First-principles data

monoclinic ZrO2 (P21/c), Ag on Zr's site, charge 0, spin 1/2, about C1 symmetry, nucleus: O with 1 Ag at 1.98 Å and 2 Zr at 2.10 to 2.15 Å, 2.77 Å from the atom with the most spin | HSE (remark: a lower, rearranged state exists) | a$_{iso}$(¹⁷O) -6.55 MHz | ¹⁷O dipolar hyperfine coupling T (A∥ = a$_{iso}$ + 2T) -3.85 MHz | ¹⁷O quadrupolar coupling constant C$_{Q}$ -7.07 MHz | asymmetry parameter of the electric-field-gradient (EFG) tensor 0.37 | integrated spin magnetization in the atom's Voronoi volume 0.021 electrons | integrated s spin density inside the atomic PAW sphere 0.001 electrons